First-principles data

crystal; system; method; remark; result
reaction CHCHCCHCHCHCCH* + O* → CHCHCCHCHCHCC* + OH* on the Rh(100) surface; -; harmonic transition-state theory on RPBE//rev-vdW-DF2; -; "log10 of the forward rate constant in s⁻¹ (200 °C, per site at unit coverages) 0.4; log10 of the forward rate constant in s⁻¹ (300 °C, per site at unit coverages) 2.6; log10 of the forward rate constant in s⁻¹ (400 °C, per site at unit coverages) 4.1; log10 of the backward rate constant in s⁻¹ (300 °C, per site at unit coverages) 3.6"
the reaction MoOF4* → MoOF3* + F* on Mo(110) precovered with 14.3 Zn per nm²; 1.12 nm² cell; harmonic transition-state theory on rev-vdW-DF2; "this method missed its lab check on clean surfaces' barriers; DFT didn't follow the whole path; may be too fast, as any rise to the separated fragments isn't counted"; "log10 of the forward rate constant in s⁻¹ (200 °C) 5.7; log10 of the forward rate constant in s⁻¹ (300 °C) 7.0; log10 of the forward rate constant in s⁻¹ (400 °C) 7.9; log10 of the reaction probability per collision from the gas (300 °C) 0.0"
step Ru(acac)2(CO)2* → Ru(acac)(CO)2* + acac* on an Ru(0001) slab carrying 12.6 preadsorbed Si per nm²; 1.59 nm² cell, acac: acetylacetonate; harmonic transition-state theory on optB88-vdW//rev-vdW-DF2; "the same calculation in rev-vdW-DF2 missed its lab check on clean surfaces' barriers; the surface itself rearranges; an adsorbed state may be short-lived; the layer has a lower arrangement that the search missed; the search may have missed a lower arrangement of the layer; the path may rise further; only an estimate, as no saddle converged; may be too fast, as any rise to the separated fragments isn't counted"; "log10 of the forward rate constant in s⁻¹ (200 °C) 3.8; log10 of the forward rate constant in s⁻¹ (300 °C) 5.3; log10 of the forward rate constant in s⁻¹ (400 °C) 6.3"
the reaction AlH(CH3)2* → AlH(CH3)* + CH3* on Al-terminated RuAl(100) precovered with 3.1 (Cp) per nm²; 1.61 nm² cell; harmonic transition-state theory on optB88-vdW//rev-vdW-DF2; "the same calculation in rev-vdW-DF2 missed its lab check on clean surfaces' barriers; an adsorbed state may be short-lived; no saddle, and the path may rise further"; "log10 of the forward rate constant in s⁻¹ (200 °C) 4.2; log10 of the forward rate constant in s⁻¹ (300 °C) 5.4; log10 of the forward rate constant in s⁻¹ (400 °C) 6.3"
the reaction Ta(CH3O)4N* → Ta(CH3O)4* + N* on N-terminated ε-TaN(10-11); -; harmonic transition-state theory on optB88-vdW//rev-vdW-DF2; "the same calculation in rev-vdW-DF2 missed its lab check on barriers; the saddle has no imaginary mode on a rigid slab; the barrier may be too low, as DFT didn't follow the whole path"; "log10 of the forward rate constant in s⁻¹ (200 °C) 5.2; log10 of the forward rate constant in s⁻¹ (300 °C) 6.5; log10 of the forward rate constant in s⁻¹ (400 °C) 7.5; log10 of the backward rate constant in s⁻¹ (300 °C, per site at unit coverages) 5.1"
loss of one O atom from adsorbed CCHCHCHCO to the Pt(111) surface, leaving CCHCHCHC* and O*; -; harmonic transition-state theory on optB88-vdW//rev-vdW-DF2; the same calculation in rev-vdW-DF2 missed its lab check on barriers; "log10 of the forward rate constant in s⁻¹ (200 °C) -9.8; log10 of the forward rate constant in s⁻¹ (300 °C) -5.8; log10 of the forward rate constant in s⁻¹ (400 °C) -2.9; log10 of the backward rate constant in s⁻¹ (300 °C, per site at unit coverages) -1.3"
the reaction TiCpCl3* → TiCpCl2* + Cl* on Si-terminated C54-TiSi2(111) precovered with 17.6 Ti per nm²; 1.36 nm² cell; harmonic transition-state theory on optB88-vdW//rev-vdW-DF2; "the same calculation in rev-vdW-DF2 missed its lab check on clean surfaces' barriers; the program warned about an electronic state; an adsorbed state may be short-lived; it may split as it lands; may be too fast, as any rise to the separated fragments isn't counted"; "log10 of the forward rate constant in s⁻¹ (200 °C) 11.6; log10 of the forward rate constant in s⁻¹ (300 °C) 11.8; log10 of the forward rate constant in s⁻¹ (400 °C) 11.9"
the reaction Ir(MeCp)(chd)* → Ir(MeCp)* + chd* on Ir(111) precovered with 5.6 NH per nm²; 1.61 nm² cell, chd: 1,3-cyclohexadiene; harmonic transition-state theory on RPBE//rev-vdW-DF2; "the layer has a lower arrangement that the search missed; the search may have missed a lower arrangement of the layer; a lower path, on which other bonds change too, may exist; DFT didn't follow the whole path; may be too fast, as any rise to the separated fragments isn't counted; the reactant is unbound in this method, so this means little"; "log10 of the forward rate constant in s⁻¹ (200 °C) -10.9; log10 of the forward rate constant in s⁻¹ (300 °C) -6.6; log10 of the forward rate constant in s⁻¹ (400 °C) -3.6"
*AlH(CH3)2Cl → *AlH(CH3)2 + *Cl on Ni2Al3(10-11) (Al-terminated); -; harmonic transition-state theory on r²SCAN+rVV10//rev-vdW-DF2; "the same calculation in rev-vdW-DF2 missed its lab check on barriers; an earlier saddle may be higher"; "log10 of the forward rate constant in s⁻¹ (200 °C) 11.6; log10 of the forward rate constant in s⁻¹ (300 °C) 11.7; log10 of the forward rate constant in s⁻¹ (400 °C) 11.7; log10 of the backward rate constant in s⁻¹ (300 °C, per site at unit coverages) 10.4"
the reaction NH* + O* → OH* + N* on Al-terminated NiAl(100); -; harmonic transition-state theory on rev-vdW-DF2; this method missed its lab check on barriers; "log10 of the forward rate constant in s⁻¹ (200 °C, per site at unit coverages) 0.5; log10 of the forward rate constant in s⁻¹ (300 °C, per site at unit coverages) 2.6; log10 of the forward rate constant in s⁻¹ (400 °C, per site at unit coverages) 4.1; log10 of the backward rate constant in s⁻¹ (300 °C, per site at unit coverages) 3.8"
Al(CH3)2BrCl* → Al(CH3)2Br* + Cl* over the clean Al-terminated D023-ZrAl3(110) surface; -; harmonic transition-state theory on RPBE//rev-vdW-DF2; -; "log10 of the forward rate constant in s⁻¹ (200 °C) 6.1; log10 of the forward rate constant in s⁻¹ (300 °C) 7.3; log10 of the forward rate constant in s⁻¹ (400 °C) 8.0; log10 of the backward rate constant in s⁻¹ (300 °C, per site at unit coverages) 6.1"
Al(C2H5)Cl2(ads) → AlCl2(ads) + C2H5(ads) on Al/Cu-terminated θ CuAl2(101); -; harmonic transition-state theory on optB88-vdW//rev-vdW-DF2; the same calculation in rev-vdW-DF2 missed its lab check on barriers; "log10 of the forward rate constant in s⁻¹ (200 °C) 3.6; log10 of the forward rate constant in s⁻¹ (300 °C) 5.2; log10 of the forward rate constant in s⁻¹ (400 °C) 6.3; log10 of the backward rate constant in s⁻¹ (300 °C, per site at unit coverages) 6.7; log10 of the reaction probability per collision from the gas (300 °C) 0.0"
reaction HfH(cyclo[CCHCHCHCH])Cp(NH)* → HfH(cyclo[CCHCHCHCH])(NH)* + (Cp)* on Hf/N-terminated HfN(100); -; harmonic transition-state theory on optB88-vdW//rev-vdW-DF2; "the same calculation in rev-vdW-DF2 missed its lab check on barriers; the saddle has no imaginary mode on a rigid slab; the barrier may be too low, as DFT didn't follow the whole path"; "log10 of the forward rate constant in s⁻¹ (200 °C) 2.7; log10 of the forward rate constant in s⁻¹ (300 °C) 4.3; log10 of the forward rate constant in s⁻¹ (400 °C) 5.5; log10 of the backward rate constant in s⁻¹ (300 °C, per site at unit coverages) 4.6"
reaction CoCp2* → Co(cyclo[CCHCHCHCH])(Cp)* + H* on Co/Si-terminated CoSi(100) precovered with 2.6 N(CH3)2 per nm²; 1.56 nm² surface supercell; harmonic transition-state theory on RPBE//rev-vdW-DF2; "may be too fast, as any rise to the separated fragments isn't counted; the reactant is unbound in this method, so this means little"; "log10 of the forward rate constant in s⁻¹ (200 °C) 7.7; log10 of the forward rate constant in s⁻¹ (300 °C) 8.5; log10 of the forward rate constant in s⁻¹ (400 °C) 9.1"
decomposition of surface-bound Si3H8 to surface-bound SiH3SiH2SiH2 and H on Si-terminated CoSi2(111) bearing an EtCp precoverage of 3.4 per nm²; 1.49 nm² surface supercell; harmonic transition-state theory on optB88-vdW//rev-vdW-DF2; "the same calculation in rev-vdW-DF2 missed its lab check on clean surfaces' barriers; the layer has a lower arrangement that the search missed; the barrier may be too high, as the path starts above the reactants' lowest state"; "log10 of the forward rate constant in s⁻¹ (200 °C) -10.4; log10 of the forward rate constant in s⁻¹ (300 °C) -6.7; log10 of the forward rate constant in s⁻¹ (400 °C) -4.1; log10 of the reaction probability per collision from the gas (300 °C, if the layer doesn't block it) -18.1"
CH3CCH3* → CH3CCH2* + H* on Al/Cu-terminated η2-CuAl(001) (axes b < c < a); -; harmonic transition-state theory on rev-vdW-DF2; this method missed its lab check on barriers; "log10 of the forward rate constant in s⁻¹ (200 °C) 3.9; log10 of the forward rate constant in s⁻¹ (300 °C) 5.6; log10 of the forward rate constant in s⁻¹ (400 °C) 6.9; log10 of the backward rate constant in s⁻¹ (300 °C, per site at unit coverages) 5.9"
reaction Si3H8* → SiH3SiHSiH3* + H* on Ni/Si-terminated NiSi(111) precovered with 1.9 (EtCp) per nm²; 1.54 nm² surface supercell; harmonic transition-state theory on r²SCAN+rVV10//rev-vdW-DF2; the same calculation in rev-vdW-DF2 missed its lab check on clean surfaces' barriers; "log10 of the forward rate constant in s⁻¹ (200 °C) 12.0; log10 of the forward rate constant in s⁻¹ (300 °C) 12.1; log10 of the forward rate constant in s⁻¹ (400 °C) 12.1; log10 of the backward rate constant in s⁻¹ (300 °C, per site at unit coverages) 0.7; log10 of the reaction probability per collision from the gas (300 °C, if the layer doesn't block it) 0.0"
the reaction AlH(CH3)2* → AlH(CH3)* + CH3* on Al/Ir-terminated IrAl(110) precovered with 7.8 CH3 per nm²; 1.02 nm² cell; harmonic transition-state theory on optB88-vdW//rev-vdW-DF2; "the same calculation in rev-vdW-DF2 missed its lab check on clean surfaces' barriers; an adsorbed state may be short-lived; the saddle has no imaginary mode on a rigid slab; the surface itself rearranges; the layer rearranges into a higher form than its reference, and a lower one may exist"; "log10 of the forward rate constant in s⁻¹ (200 °C) -7.6; log10 of the forward rate constant in s⁻¹ (300 °C) -4.5; log10 of the forward rate constant in s⁻¹ (400 °C) -2.3"
reaction Rh(CH2CHCH2)(CO)2* → Rh(CO)2* + CH2CHCH2* on Si-terminated MnP-type RhSi(011) (axes b < a < c) precovered with 3.8 N(CH3)2 per nm²; 1.58 nm² surface supercell; harmonic transition-state theory on RPBE//rev-vdW-DF2; "the saddle is mainly another motion than the bond's breaking; may be too fast, as any rise to the separated fragments isn't counted; the reactant is unbound in this method, so this means little"; "log10 of the forward rate constant in s⁻¹ (200 °C) 11.0; log10 of the forward rate constant in s⁻¹ (300 °C) 11.6; log10 of the forward rate constant in s⁻¹ (400 °C) 12.0"
MoO(OH)Br2* → MoO2Br2* + H* on the Mo/Si-terminated (110) surface of tetragonal MoSi2; -; harmonic transition-state theory on r²SCAN+rVV10//rev-vdW-DF2; the same calculation in rev-vdW-DF2 missed its lab check on barriers; "log10 of the forward rate constant in s⁻¹ (200 °C) 3.7; log10 of the forward rate constant in s⁻¹ (300 °C) 5.3; log10 of the forward rate constant in s⁻¹ (400 °C) 6.5; log10 of the backward rate constant in s⁻¹ (300 °C, per site at unit coverages) 5.0"